{"formula": "MnNi3Ga", "sg": "No. 15", "xc": "PBEsol", "density of electronic states g(E) within roughly 0.2 eV on either side of the Fermi level [states/eV per atom]": 0.756, "DOS spin polarization near E_F [%]": 2.00, "Hill shear modulus [GPa]": 74.83, "Hill-averaged Young's modulus [GPa]": 198.3, "largest atomic spin magnetic moment [μ_B]": 2.946, "Poisson's ratio (Hill)": 0.325}
{"formula": "Ta4WSe10", "sg": "No. 8", "case": "sheet, 1-layer", "xc": "rVV10", "density of electronic states g(E) within roughly 0.2 eV on either side of the Fermi level [states/eV per atom]": 0.554}
{"formula": "Rh2CuAl", "sg": "No. 225", "xc": "r2SCAN", "density of electronic states g(E) within roughly 0.2 eV on either side of the Fermi level [states/eV per atom]": 0.903, "mean carrier speed at the Fermi energy [10⁵ m/s]": 3.824}
{"formula": "TaNb6Mo2", "sg": "No. 12", "case": "(001)-oriented surface, slab thickness = 9.2 Å", "xc": "PBEsol", "density of electronic states g(E) within roughly 0.2 eV on either side of the Fermi level [states/eV per atom]": 1.069}
{"formula": "Ag3In2Sn2", "sg": "No. 12", "xc": "HSE06", "density of electronic states g(E) within roughly 0.2 eV on either side of the Fermi level [states/eV per atom]": 0.281}
{"formula": "In8Al", "sg": "No. 139", "case": "(100)-oriented surface, slab thickness = 5.1 Å", "xc": "HSE06", "density of electronic states g(E) within roughly 0.2 eV on either side of the Fermi level [states/eV per atom]": 0.504}
{"formula": "TiRhP", "sg": "No. 189", "xc": "PBEsol", "density of electronic states g(E) within roughly 0.2 eV on either side of the Fermi level [states/eV per atom]": 0.545, "Hill shear modulus [GPa]": 106.9, "Hill-averaged Young's modulus [GPa]": 276.9, "elastic stiffness coefficient c11 [GPa]": 378.0, "elastic stiffness coefficient c12 [GPa]": 159.5, "elastic stiffness coefficient c13 [GPa]": 157.2}
{"formula": "Fe3Ga", "case": "(10-10) film, around 13 Å in thickness", "xc": "BEEF-vdW", "density of electronic states g(E) within roughly 0.2 eV on either side of the Fermi level [states/eV per atom]": 0.783, "DOS spin polarization near E_F [%]": -34.86, "largest atomic spin magnetic moment [μ_B]": 2.443}
{"formula": "Ru2Si", "sg": "No. 12", "case": "(001)-oriented surface, slab thickness = 21.7 Å", "xc": "r2SCAN+rVV10", "density of electronic states g(E) within roughly 0.2 eV on either side of the Fermi level [states/eV per atom]": 0.642}
{"formula": "Mg4AgIn5", "sg": "No. 123", "case": "(110)-oriented surface, slab thickness = 9.1 Å", "xc": "HSE03", "remark": "doubtful", "density of electronic states g(E) within roughly 0.2 eV on either side of the Fermi level [states/eV per atom]": 0.472}
{"formula": "Hf3ZrC2N2", "sg": "No. 160", "case": "(11-20)-oriented surface, slab thickness = 4.8 Å", "xc": "r2SCAN", "density of electronic states g(E) within roughly 0.2 eV on either side of the Fermi level [states/eV per atom]": 0.312}
{"formula": "Ti4AuZnC2", "sg": "No. 187", "xc": "HISS", "density of electronic states g(E) within roughly 0.2 eV on either side of the Fermi level [states/eV per atom]": 0.435}
{"formula": "Ta3V2C5", "case": "(100) film, about 9 Å thick ({211} on the underlying cubic axes), with Nb for the outermost Ta", "xc": "PBEsol", "density of electronic states g(E) within roughly 0.2 eV on either side of the Fermi level [states/eV per atom]": 0.396}
{"formula": "ScHfIr2", "sg": "I4/mmm", "case": "(100) surface, 6.6 Å film", "xc": "PBEsol", "density of electronic states g(E) within roughly 0.2 eV on either side of the Fermi level [states/eV per atom]": 0.603}
{"formula": "TaW4Mo", "sg": "No. 164", "xc": "MS0", "density of electronic states g(E) within roughly 0.2 eV on either side of the Fermi level [states/eV per atom]": 0.367}
{"formula": "AgZn4", "sg": "No. 12", "case": "(100)-oriented surface, slab thickness = 11.8 Å", "xc": "PBEsol", "density of electronic states g(E) within roughly 0.2 eV on either side of the Fermi level [states/eV per atom]": 0.284}
{"formula": "MgZrAg", "sg": "No. 129", "case": "(100)-oriented surface, slab thickness = 11.5 Å", "xc": "PBEsol", "density of electronic states g(E) within roughly 0.2 eV on either side of the Fermi level [states/eV per atom]": 0.699}
{"formula": "IrPdSi2", "sg": "No. 26", "xc": "MVS", "density of electronic states g(E) within roughly 0.2 eV on either side of the Fermi level [states/eV per atom]": 0.179}
{"formula": "Rh5Al", "case": "(101) film, approximately 11 Å thick, {331} in cubic notation, with iridium replacing the outermost rhodium", "xc": "mBEEF", "density of electronic states g(E) within roughly 0.2 eV on either side of the Fermi level [states/eV per atom]": 1.081}
{"formula": "ZrPt5Zn4", "sg": "No. 123", "case": "(110)-oriented surface, slab thickness = 6.1 Å", "xc": "PBEsol", "remark": "doubtful", "density of electronic states g(E) within roughly 0.2 eV on either side of the Fermi level [states/eV per atom]": 0.383}
{"formula": "ErTiGe", "case": "(001) film, about 8 Å thick, with Y for the outermost Er", "xc": "PBEsol+U+SOC", "density of electronic states g(E) within roughly 0.2 eV on either side of the Fermi level [states/eV per atom]": 0.823}
{"formula": "YRh2B2C", "sg": "No. 139", "xc": "r2SCAN", "density of electronic states g(E) within roughly 0.2 eV on either side of the Fermi level [states/eV per atom]": 0.316}
{"formula": "BaLaBi", "sg": "No. 139", "xc": "PBEsol", "density of electronic states g(E) within roughly 0.2 eV on either side of the Fermi level [states/eV per atom]": 1.284, "Hill shear modulus [GPa]": 14.22, "Hill-averaged Young's modulus [GPa]": 37.28, "elastic stiffness coefficient c11 [GPa]": 50.61, "elastic stiffness coefficient c12 [GPa]": 17.00, "elastic stiffness coefficient c13 [GPa]": 26.93}
{"formula": "Zn2InAl2", "sg": "I4/mmm", "case": "(100) surface, 4.0 Å film", "xc": "r2SCAN", "remark": "doubtful", "density of electronic states g(E) within roughly 0.2 eV on either side of the Fermi level [states/eV per atom]": 0.557}
{"formula": "Ba3Ga2Ge2", "sg": "No. 71", "case": "(010)-oriented surface, slab thickness = 7.5 Å", "xc": "WC", "density of electronic states g(E) within roughly 0.2 eV on either side of the Fermi level [states/eV per atom]": 0.584}
{"formula": "MnNi3", "sg": "P63/mmc", "case": "(0001) surface, 4.0 Å film", "xc": "PBEsol+SOC", "remark": "doubtful", "density of electronic states g(E) within roughly 0.2 eV on either side of the Fermi level [states/eV per atom]": 1.096}
{"formula": "Ti2Pd", "case": "(101) film, around 12 Å in thickness", "xc": "WC", "density of electronic states g(E) within roughly 0.2 eV on either side of the Fermi level [states/eV per atom]": 0.990}
{"formula": "SrLa2", "sg": "P-3m1", "xc": "WC", "density of electronic states g(E) within roughly 0.2 eV on either side of the Fermi level [states/eV per atom]": 1.565, "mean carrier speed at the Fermi energy [10⁵ m/s]": 2.209}
{"formula": "ZrNiB4", "sg": "Cmmm", "case": "(110) surface, 11.2 Å film", "xc": "r2SCAN", "density of electronic states g(E) within roughly 0.2 eV on either side of the Fermi level [states/eV per atom]": 0.305}
{"formula": "Hf3Au2CuAl3", "sg": "No. 189", "case": "(10-10)-oriented surface, slab thickness = 17.5 Å", "xc": "LDA", "density of electronic states g(E) within roughly 0.2 eV on either side of the Fermi level [states/eV per atom]": 0.556}
{"formula": "SrZn2", "sg": "No. 191", "xc": "r2SCAN", "density of electronic states g(E) within roughly 0.2 eV on either side of the Fermi level [states/eV per atom]": 0.683, "mean carrier speed at the Fermi energy [10⁵ m/s]": 6.240}
{"formula": "EuIn4", "case": "(110) film, thickness ≈ 9 Å, Tl substituted for the outermost In", "xc": "r2SCAN", "density of electronic states g(E) within roughly 0.2 eV on either side of the Fermi level [states/eV per atom]": 0.531, "largest atomic spin magnetic moment [μ_B]": 7.004}